Simulation summary

crystal, system, method, remark, result
thermal ALD of Ru on Ru(0001) using Ru(chd)(CO)3 and (CH3)2NNH2, "doses: 10 Pa for 2 s then 100 Pa for 10 s, with 5 s purges, chd: 1,3-cyclohexadiene", a mean-field microkinetic model on RPBE//rev-vdW-DF2 (worse than guessing on published processes), "this model missed its lab check; the model has no sink for the precursor's carbon, so any that stays limits growth; unlimited, CVD-like growth from an endless supply of gas, with solid C favoured; not yet steady", net areal density of Ru atoms added per cycle at 100 °C 0.56 atoms/nm²
"thermal ALD of RuSi on Ru/Si-terminated CsCl-type RuSi(110) from Ru(acac)3, then SiH4", "doses: 10 Pa for 2 s then 100 Pa for 10 s, with 5 s purges, acac: acetylacetonate", a mean-field microkinetic model on optB88-vdW//rev-vdW-DF2 (worse than guessing on published processes), "this model missed its lab check; the model has no sink for the precursor's carbon, so any that stays limits growth; saturation is unsure, as dense layers rebuild the surface; no growth of RuSi, with solid SiO2 favoured; that may be false, as this functional puts deposition too far uphill", net areal density of Ru atoms added per cycle at 400 °C 0.00 atoms/nm²; net areal density of Si atoms added per cycle at 400 °C 0.00 atoms/nm²